Computed values

Compound, Symmetry, System, Method, Result
MoCoNi₂, I4/mmm, "(100) surface, 7.0 Å film", EAM (force field), surface energy 1.90 J/m2
Cs₂Pb₂STe₂, C2/m, "Pb_S⁰ defect, 28-atom cell, from the pure elements", GGA-PBEsol, defect formation energy 3.29 eV